Computed values

Q: What does r2SCAN meta-GGA give for Ge substituting for Bi (GeBi) in Rh2Bi [Fm-3m, #225] (1 in 8)?
A: The mean density of states in a window of roughly ±0.4 eV centred on E_F is 0.536 states/eV per atom.

Task: estimate the DFT (PBEsol) result for a neutral Al-on-Eu antisite in EuAl2 [Fd-3m] (24-atom cell).
Answer: mean density of states in a window of roughly ±0.4 eV centred on E_F 1.297 states/eV per atom, spin polarization P close to the Fermi level 60.58 %, net spin magnetisation per cell 48.93 μ_B and maximum local spin moment 6.524 μ_B